First-principles data

1. 6H-CSi (P63mc), chromium substituting for silicon (Cr_Si) (site 3 of 3), 1-in-24 replacement: DFT-PBEsol net spin moment of the cell 2 μB, largest spin moment on one atom 1.686 μB